Formula & Case & Theory & Remark & +1/-1 charge-state transition level measured downward from the CBM (each charge at its preferred site, non-hydride configurations excluded at -1) [eV] & Defect level +1/-1 below E$_{C}$ (positive = below the CBM), with each charge state at its minimum-energy site [eV] \\
\hline
interstitial H in loosely packed, low-density amorphous InGaZnO$_{4}$ (5.53 g/cm³) & 168-atom cell, configuration 7 & HSE06 (relaxed in HSE06) & a learned potential made the glass; not checked against measurements; the RPA puts such levels lower in energy & -0.51 & -0.19 \\